Calculated properties

ZnPb5STe5 (No. 156); DFT-LDA; mean atomic volume 37.3 Å³ per atom
Pd3Au2Sn3 (R-3m); PET-OMAD-S (machine-learned potential); minimum optical phonon frequency ω_min at the Γ point (imaginary modes negative) -38.46 cm⁻¹
MnPt4Co5 intermetallic (No. 83); optB88-vdW; electronic density of states near the Fermi level (within about 0.2 eV) 1.441 states/eV per atom; electron spin polarization in an energy window around E_F -34.54 %; largest single-site spin moment (m_max) 2.947 μ_B
Ga2ZnGeN4 (No. 121); PET-OMat-S (machine-learned potential); C44 141.1 GPa; Poisson's ratio from the Hill-averaged bulk and shear moduli 0.242; v_L (polycrystal) 7.108 km s⁻¹; isotropic aggregate V_S 4.147 km s⁻¹; elastic-constant Debye temperature T_D 602.7 K
Y8ON (No. 5), +3% biaxial strain parallel to (010); r2SCAN meta-GGA; unit-cell parameter a 12.07 Å; b-axis length 5.168 Å; c-axis length 10.85 Å; calculated density 4.075 g/cm3; average nearest-neighbour interatomic distance 2.199 Å; shortest bond length from N to its first coordination sphere 2.199 Å
Gd2Pd6In (P-3m1), +1.5% uniaxial strain along [0001], other dimensions held; HSE06 hybrid DFT; net spin moment 1.61 μB per atom
MgIrSn2 intermetallic (No. 63); DFT-LDA; mean atomic volume 19.9 Å³ per atom
Pb2Ge3C (No. 156), with the lattice vectors of Sn2Ge3C; HSE06 hybrid DFT; theoretical VBM–CBM gap 0.00 eV